Relaxed structures from a DFT study of HN(CH3)2 adsorbed on Al-terminated Ni2Al3(10-11)

They can include metastable forms and reference structures, such as a clean host or a free molecule. Learned potentials proposed many of the starting structures, and made any amorphous part.

A slab (Al60C2H7NNi30), relaxed in rev-vdW-DF2 with the first 50 atoms held:
100
Lattice="11.7163 0 0 -5.5533 10.3166 0 0 0 25" pbc="T T F"
Al 5.361 1.13 6
Al 1.908 3.193 6
Al -1.546 5.256 6
Al 6.716 7.32 6
Al 3.262 9.383 6
Al 2.685 0.572 6.107
Al 8.154 1.882 6.054
Al -0.769 2.635 6.107
Al 4.7 3.946 6.054
Al 7.493 4.698 6.107
Al 1.246 6.009 6.054
Al 4.039 6.762 6.107
Al -2.208 8.072 6.054
Al 0.585 8.825 6.107
Al 6.055 10.136 6.054
Ni 9.837 0.777 7.418
Ni 6.383 2.841 7.418
Ni 2.929 4.904 7.418
Ni -0.524 6.967 7.418
Ni -3.978 9.031 7.418
Ni 7.162 0.221 7.528
Ni 3.708 2.284 7.528
Ni 0.254 4.348 7.528
Ni -3.2 6.411 7.528
Ni 5.063 8.474 7.528
Al 2.598 0.427 8.839
Al -0.856 2.49 8.839
Al 7.407 4.553 8.839
Al 3.953 6.617 8.839
Al 0.499 8.68 8.839
Al 5.391 1.179 8.892
Al 8.184 1.932 8.946
Al 1.937 3.243 8.892
Al 4.73 3.995 8.946
Al -1.517 5.306 8.892
Al 1.276 6.059 8.946
Al 6.746 7.369 8.892
Al -2.178 8.122 8.946
Al 3.292 9.433 8.892
Al 6.085 10.185 8.946
Ni 7.074 0.074 10.257
Ni 3.62 2.138 10.257
Ni 0.166 4.201 10.257
Ni -3.287 6.264 10.257
Ni 4.975 8.328 10.257
Ni 0.945 1.582 10.366
Ni 9.207 3.645 10.366
Ni 5.753 5.708 10.366
Ni 2.299 7.771 10.366
Ni -1.155 9.835 10.366
Al 4.656 3.863 11.641
Al 1.19 5.927 11.636
Al -2.253 7.983 11.636
Al 6.003 10.057 11.64
Al 2.613 0.447 11.71
Al 8.095 1.784 11.687
Al -0.849 2.501 11.707
Al 7.413 4.564 11.708
Al 3.963 6.639 11.71
Al 0.52 8.715 11.731
Al 5.412 1.232 11.755
Al 1.961 3.285 11.77
Al -1.5 5.333 11.789
Al 6.772 7.41 11.77
Al 3.328 9.476 11.755
Ni 0.85 1.395 13.191
Ni 9.098 3.462 13.192
Ni 5.635 5.537 13.191
Ni 2.178 7.583 13.19
Ni -1.263 9.639 13.19
Ni 9.854 0.883 13.3
Ni 6.469 2.906 13.3
Ni 2.992 4.986 13.267
Ni -0.483 7.036 13.271
Ni -3.935 9.124 13.267
Al 5.42 1.063 14.429
Al -0.691 2.724 14.437
Al 4.551 3.643 14.396
Al 7.535 4.809 14.438
Al 1.079 5.71 14.405
Al -2.391 7.783 14.405
Al 3.176 9.403 14.429
Al 5.859 9.86 14.395
Al 2.758 0.644 14.463
Al 1.924 3.164 14.477
Al -1.564 5.227 14.512
Al 4.069 6.861 14.463
Al 6.683 7.32 14.477
Al 0.587 8.828 14.518
Al 8.068 1.737 14.657
H 8.848 3.04 16.643
N 8.319 2.152 16.707
H 10.124 1.067 16.94
H 6.508 3.225 16.947
C 9.157 1.179 17.448
H 8.649 0.205 17.455
H 6.451 1.515 17.457
C 7.067 2.426 17.452
H 9.322 1.519 18.484
H 7.29 2.729 18.487

A slab (Al60C2H7NNi30), relaxed in rev-vdW-DF2 with the first 50 atoms held:
100
Lattice="11.7163 0 0 -5.5533 10.3166 0 0 0 25" pbc="T T F"
Al 5.361 1.13 6
Al 1.908 3.193 6
Al -1.546 5.256 6
Al 6.716 7.32 6
Al 3.262 9.383 6
Al 2.685 0.572 6.107
Al 8.154 1.882 6.054
Al -0.769 2.635 6.107
Al 4.7 3.946 6.054
Al 7.493 4.698 6.107
Al 1.246 6.009 6.054
Al 4.039 6.762 6.107
Al -2.208 8.072 6.054
Al 0.585 8.825 6.107
Al 6.055 10.136 6.054
Ni 9.837 0.777 7.418
Ni 6.383 2.841 7.418
Ni 2.929 4.904 7.418
Ni -0.524 6.967 7.418
Ni -3.978 9.031 7.418
Ni 7.162 0.221 7.528
Ni 3.708 2.284 7.528
Ni 0.254 4.348 7.528
Ni -3.2 6.411 7.528
Ni 5.063 8.474 7.528
Al 2.598 0.427 8.839
Al -0.856 2.49 8.839
Al 7.407 4.553 8.839
Al 3.953 6.617 8.839
Al 0.499 8.68 8.839
Al 5.391 1.179 8.892
Al 8.184 1.932 8.946
Al 1.937 3.243 8.892
Al 4.73 3.995 8.946
Al -1.517 5.306 8.892
Al 1.276 6.059 8.946
Al 6.746 7.369 8.892
Al -2.178 8.122 8.946
Al 3.292 9.433 8.892
Al 6.085 10.185 8.946
Ni 7.074 0.074 10.257
Ni 3.62 2.138 10.257
Ni 0.166 4.201 10.257
Ni -3.287 6.264 10.257
Ni 4.975 8.328 10.257
Ni 0.945 1.582 10.366
Ni 9.207 3.645 10.366
Ni 5.753 5.708 10.366
Ni 2.299 7.771 10.366
Ni -1.155 9.835 10.366
Al 4.653 3.863 11.64
Al 1.192 5.926 11.637
Al -2.255 7.984 11.637
Al 6.004 10.055 11.64
Al 2.611 0.446 11.709
Al 8.096 1.784 11.688
Al -0.853 2.496 11.701
Al 7.411 4.56 11.702
Al 3.963 6.638 11.709
Al 0.522 8.719 11.733
Al 5.412 1.232 11.754
Al 1.958 3.283 11.774
Al -1.497 5.339 11.78
Al 6.771 7.407 11.773
Al 3.328 9.476 11.755
Ni 0.847 1.393 13.195
Ni 9.102 3.469 13.21
Ni 5.634 5.533 13.194
Ni 2.18 7.583 13.185
Ni -1.264 9.64 13.184
Ni 9.856 0.884 13.299
Ni 6.468 2.908 13.298
Ni 2.989 4.984 13.268
Ni -0.478 7.045 13.269
Ni -3.936 9.121 13.268
Al 5.415 1.065 14.428
Al -0.688 2.735 14.422
Al 4.548 3.641 14.396
Al 7.54 4.814 14.426
Al 1.082 5.717 14.408
Al -2.386 7.793 14.409
Al 3.18 9.399 14.43
Al 5.858 9.856 14.396
Al 2.757 0.644 14.459
Al 1.923 3.163 14.483
Al -1.556 5.244 14.493
Al 4.07 6.861 14.458
Al 6.685 7.317 14.482
Al 0.595 8.841 14.525
Al 8.079 1.758 14.645
N 8.08 1.754 16.757
H 7.569 0.863 16.871
H 9.934 0.755 16.971
H 6.281 2.848 16.981
H 9.986 2.523 17.246
H 7.781 3.787 17.248
C 9.4 1.606 17.414
C 7.287 2.818 17.418
H 9.281 1.446 18.497
H 7.215 2.633 18.502

A slab (Al60C2H7NNi30), relaxed in rev-vdW-DF2 with the first 50 atoms held:
100
Lattice="11.7163 0 0 -5.5533 10.3166 0 0 0 25" pbc="T T F"
Al 5.361 1.13 6
Al 1.908 3.193 6
Al -1.546 5.256 6
Al 6.716 7.32 6
Al 3.262 9.383 6
Al 2.685 0.572 6.107
Al 8.154 1.882 6.054
Al -0.769 2.635 6.107
Al 4.7 3.946 6.054
Al 7.493 4.698 6.107
Al 1.246 6.009 6.054
Al 4.039 6.762 6.107
Al -2.208 8.072 6.054
Al 0.585 8.825 6.107
Al 6.055 10.136 6.054
Ni 9.837 0.777 7.418
Ni 6.383 2.841 7.418
Ni 2.929 4.904 7.418
Ni -0.524 6.967 7.418
Ni -3.978 9.031 7.418
Ni 7.162 0.221 7.528
Ni 3.708 2.284 7.528
Ni 0.254 4.348 7.528
Ni -3.2 6.411 7.528
Ni 5.063 8.474 7.528
Al 2.598 0.427 8.839
Al -0.856 2.49 8.839
Al 7.407 4.553 8.839
Al 3.953 6.617 8.839
Al 0.499 8.68 8.839
Al 5.391 1.179 8.892
Al 8.184 1.932 8.946
Al 1.937 3.243 8.892
Al 4.73 3.995 8.946
Al -1.517 5.306 8.892
Al 1.276 6.059 8.946
Al 6.746 7.369 8.892
Al -2.178 8.122 8.946
Al 3.292 9.433 8.892
Al 6.085 10.185 8.946
Ni 7.074 0.074 10.257
Ni 3.62 2.138 10.257
Ni 0.166 4.201 10.257
Ni -3.287 6.264 10.257
Ni 4.975 8.328 10.257
Ni 0.945 1.582 10.366
Ni 9.207 3.645 10.366
Ni 5.753 5.708 10.366
Ni 2.299 7.771 10.366
Ni -1.155 9.835 10.366
Al 8.099 1.802 11.635
Al 4.647 3.87 11.629
Al 1.206 5.927 11.626
Al -2.251 7.984 11.635
Al 6.003 10.051 11.649
Al 2.609 0.446 11.709
Al -0.845 2.508 11.708
Al 7.413 4.585 11.723
Al 3.977 6.657 11.749
Al 6.783 7.412 11.747
Al 0.522 8.699 11.72
Al 5.409 1.218 11.768
Al 1.957 3.277 11.782
Al -1.491 5.339 11.769
Al 3.31 9.485 11.751
Ni 0.832 1.391 13.216
Ni 6.437 2.904 13.249
Ni 9.087 3.455 13.193
Ni 5.608 5.517 13.246
Ni 2.197 7.553 13.244
Ni -1.265 9.641 13.19
Ni 9.892 0.859 13.255
Ni 2.974 4.977 13.25
Ni -0.494 7.046 13.252
Ni -3.933 9.117 13.254
Al 7.997 1.594 14.412
Al 4.511 3.591 14.362
Al 1.018 5.66 14.35
Al 6.689 7.308 14.422
Al -2.383 7.803 14.415
Al 3.267 9.351 14.43
Al 5.891 9.86 14.444
Al 2.741 0.637 14.462
Al 5.376 1.075 14.477
Al -0.733 2.723 14.458
Al 1.895 3.159 14.506
Al 7.506 4.745 14.476
Al -1.61 5.248 14.479
Al 0.623 8.868 14.468
Al 4.03 6.752 14.623
H 3.286 5.335 16.534
N 3.74 6.257 16.653
H 1.847 7.194 16.841
H 5.628 5.33 16.925
C 4.982 6.056 17.437
C 2.797 7.13 17.39
H 5.519 7.013 17.501
H 3.225 8.141 17.456
H 2.614 6.737 18.403
H 4.747 5.695 18.451

A slab (Al60C2H7NNi30), relaxed in rev-vdW-DF2 with the first 50 atoms held:
100
Lattice="11.7163 0 0 -5.5533 10.3166 0 0 0 25" pbc="T T F"
Al 5.361 1.13 6
Al 1.908 3.193 6
Al -1.546 5.256 6
Al 6.716 7.32 6
Al 3.262 9.383 6
Al 2.685 0.572 6.107
Al 8.154 1.882 6.054
Al -0.769 2.635 6.107
Al 4.7 3.946 6.054
Al 7.493 4.698 6.107
Al 1.246 6.009 6.054
Al 4.039 6.762 6.107
Al -2.208 8.072 6.054
Al 0.585 8.825 6.107
Al 6.055 10.136 6.054
Ni 9.837 0.777 7.418
Ni 6.383 2.841 7.418
Ni 2.929 4.904 7.418
Ni -0.524 6.967 7.418
Ni -3.978 9.031 7.418
Ni 7.162 0.221 7.528
Ni 3.708 2.284 7.528
Ni 0.254 4.348 7.528
Ni -3.2 6.411 7.528
Ni 5.063 8.474 7.528
Al 2.598 0.427 8.839
Al -0.856 2.49 8.839
Al 7.407 4.553 8.839
Al 3.953 6.617 8.839
Al 0.499 8.68 8.839
Al 5.391 1.179 8.892
Al 8.184 1.932 8.946
Al 1.937 3.243 8.892
Al 4.73 3.995 8.946
Al -1.517 5.306 8.892
Al 1.276 6.059 8.946
Al 6.746 7.369 8.892
Al -2.178 8.122 8.946
Al 3.292 9.433 8.892
Al 6.085 10.185 8.946
Ni 7.074 0.074 10.257
Ni 3.62 2.138 10.257
Ni 0.166 4.201 10.257
Ni -3.287 6.264 10.257
Ni 4.975 8.328 10.257
Ni 0.945 1.582 10.366
Ni 9.207 3.645 10.366
Ni 5.753 5.708 10.366
Ni 2.299 7.771 10.366
Ni -1.155 9.835 10.366
Al 8.102 1.804 11.64
Al 1.202 5.926 11.64
Al -2.264 7.99 11.636
Al 6.009 10.047 11.636
Al 2.619 0.462 11.731
Al -0.841 2.51 11.709
Al 4.641 3.847 11.687
Al 7.413 4.564 11.708
Al 3.959 6.627 11.707
Al 0.509 8.703 11.71
Al 5.427 1.222 11.755
Al 1.958 3.295 11.755
Al -1.493 5.348 11.77
Al 6.762 7.397 11.789
Al 3.318 9.473 11.77
Ni 0.836 1.386 13.19
Ni 9.113 3.459 13.191
Ni 5.644 5.526 13.191
Ni 2.18 7.6 13.191
Ni -1.276 9.647 13.19
Ni 9.88 0.871 13.267
Ni 6.4 2.947 13.3
Ni 3.015 4.969 13.3
Ni -0.462 7.05 13.267
Ni -3.937 9.099 13.271
Al 5.275 1.151 14.429
Al 7.959 1.608 14.396
Al 1.967 3.127 14.429
Al 7.571 4.787 14.438
Al 1.097 5.706 14.395
Al 4.082 6.873 14.437
Al -2.374 7.774 14.405
Al 5.871 9.847 14.405
Al 2.687 0.575 14.518
Al -0.696 2.709 14.462
Al -1.531 5.228 14.477
Al 6.699 7.29 14.512
Al 0.615 8.924 14.462
Al 3.228 9.384 14.477
Al 4.614 3.802 14.658
H 5.396 5.106 16.642
N 4.864 4.221 16.708
H 6.665 3.131 16.946
H 3.056 5.3 16.941
C 3.611 4.5 17.449
H 5.186 2.273 17.458
C 5.697 3.246 17.452
H 2.992 3.592 17.455
H 5.859 3.586 18.487
H 3.833 4.804 18.484
